gas-phase dissociative electron attachment e⁻ + PtMe2 → PtMe + CH3⁻ / B2GP-PLYP-D3(BJ)//ωB97X-D3(BJ) (remark: not checked against measurements; includes a large, rough spin-orbit shift) / thermochemical onset at 0 K 2.82 eV
clean copper (111) surface, tetrakis(dimethylamido)hafnium adsorbed on a full inhibitor layer of hexanethiol (bound by HexSH → C6H13S* + ½ H2; 6.1 per nm²), cell footprint 1.48 nm² / r2SCAN+rVV10 / minimum molecule–inhibitor H–H distance 2.32 Å / vertical position of the precursor's Hf atom relative to the topmost non-hydrogen atom of the unperturbed layer, positive above 4.3 Å / q$_{Bader}$ of the adsorbed molecule 0.01 e
c-boron nitride, Hf$_{B}$ center / DD-RSH-CAM (remark: spin-orbit coupling matters here, and is left out; less sure for a partly filled d or f shell; this method missed its lab check) / E(0/+1) - E$_{VBM}$ 5.61 eV / E$_{CBM}$ - E(0/+1) 0.94 eV
amorphous In-Ga-Zn-O (In:Ga:Zn = 2:1:3), In atom (bonded to 6 O; to 5 O without the defect; 3.40 Å from the defect) at an O vacancy holding two H (charge 0; as two H on metals; the missing O was bonded to 1 In, 1 Ga and 2 Zn; nearest metals Ga at 1.9 Å, Zn at 2.1 Å, Zn at 2.1 Å, In at 2.4 Å and Zn at 3.3 Å) / HSE06 on r2SCAN geometries (remark: such values missed their lab check, which had only other elements; a learned potential made the glass) / ¹¹⁵In quadrupolar coupling constant C_Q 416 MHz